GePtO4 [I4_1md, #109] by GGA-PBEsol (remark: doubtful) => average high-frequency dielectric constant 7.394, direction-averaged n(0) 2.719
CaGa2Se2Te2 [Cccm, #66] by GGA-PBEsol (remark: doubtful) => average high-frequency dielectric constant 9.275, direction-averaged n(0) 3.045
IrAsTe [Pca2_1, #29] by GGA-PBEsol (remark: doubtful) => average high-frequency dielectric constant 19.25, direction-averaged n(0) 4.388
Y2ScInN4 [Cmmm, #65] by GGA-PBEsol (remark: doubtful) => average high-frequency dielectric constant 10.41, direction-averaged n(0) 3.226
Cs5AuAs2 [R-3m, #166] by GGA-PBEsol (remark: doubtful) => average high-frequency dielectric constant 7.931, direction-averaged n(0) 2.816
SnSi3O6 [R-3] by AK13 => average high-frequency dielectric constant 4.178, direction-averaged n(0) 2.044
K2Ba2SbBi [P4mm, #99] by GGA-PBEsol (remark: doubtful) => average high-frequency dielectric constant 7.245, direction-averaged n(0) 2.692
rutile magnesium fluoride, biaxial ε_∥ = +2%, (110) plane by r2SCAN+D3(BJ)-ATM => average high-frequency dielectric constant 1.946, direction-averaged n(0) 1.395 [measured: unstrained MgF2 (P42/mnm): refractive index 1.389 (polycrystal, at 587.6 nm); unstrained MgF2 (rutile, P42/mnm): electronic permittivity 1.9]
CuAu-type In0.5Ga0.5P, biaxial ε_∥ = -1.2%, (001) plane by GGA-PBEsol (remark: doubtful) => average high-frequency dielectric constant 11.23, direction-averaged n(0) 3.351
CuBiO2 [P6_3/mmc, #194] by GGA-PBEsol (remark: doubtful) => average high-frequency dielectric constant 6.900, direction-averaged n(0) 2.627
ordered Ta0.5Nb0.5N [Imm2, #44] by GGA-PBEsol (remark: doubtful) => average high-frequency dielectric constant 22.79, direction-averaged n(0) 4.773
sodium monouranate [Pbam, #55] by r2SCAN+D4 => average high-frequency dielectric constant 3.577, direction-averaged n(0) 1.891
ScIn2AlN4 [P4/mmm, #123] by AK13 => average high-frequency dielectric constant 7.526, direction-averaged n(0) 2.743
InGa2Al3P6 [P3m1] by GGA-PBEsol (remark: doubtful) => average high-frequency dielectric constant 9.458, direction-averaged n(0) 3.075
K2AgAuO2 [C2/m, #12] by EV93 => average high-frequency dielectric constant 3.440, direction-averaged n(0) 1.855
YSc2InN4 [P2/m, #10] by GGA-PBEsol (remark: doubtful) => average high-frequency dielectric constant 10.44, direction-averaged n(0) 3.231
YAlCO [R-3m, #166] by GGA-PBEsol (remark: doubtful) => average high-frequency dielectric constant 9.085, direction-averaged n(0) 3.014
zinc(II) selenide [P6_3mc, #186], -2.4% strain along [11-20], no Poisson relaxation by GGA-PBEsol (remark: doubtful) => average high-frequency dielectric constant 7.362, direction-averaged n(0) 2.713 [measured: unstrained ZnSe (F-43m): refractive index 2.62 (average index, visible); unstrained ZnSe (phase not stated): electronic permittivity 5.9 (optical dielectric constant)]
SrTiIrAl [F-43m, #216] by GGA-PBEsol (remark: doubtful) => average high-frequency dielectric constant 35.65, direction-averaged n(0) 5.971
Pb3ZnSTe3 [R3m, #160] by EV93 => average high-frequency dielectric constant 7.683, onset energy of strong light absorption (abs. coeff. 10/μm) 1.976 eV, reflectivity at 589 nm 33.21 %, n at 589 nm 3.569, imaginary part of the refractive index at 589 nm 0.706, n at 193 nm 0.969
wurtzite CdS [P63mc], +1% biaxial strain in the (10-10) plane by GGA-PBEsol (remark: doubtful) => average high-frequency dielectric constant 6.319, direction-averaged n(0) 2.514 [measured: unstrained CdS (P63mc): electronic permittivity 5.38; unstrained CdS (wurtzite, P63mc): refractive index 2.506 (at 589 nm, 293 K)]
BaSrCa2P2O [I4mm, #107] by GGA-PBEsol (remark: doubtful) => average high-frequency dielectric constant 8.942, direction-averaged n(0) 2.990
Ag2UO4 [Cmmm, #65] by GGA-PBEsol (remark: doubtful) => average high-frequency dielectric constant 6.115, direction-averaged n(0) 2.473
MgHgCdS3 [P3m1, #156] by GGA-PBEsol (remark: doubtful) => average high-frequency dielectric constant 6.873, direction-averaged n(0) 2.622